Crystal	Space group	Functional	ρ × λ (worst axis) [×10⁻¹⁶ Ω m²]
Zr3PdN	Cmcm	r2SCAN meta-GGA	24.1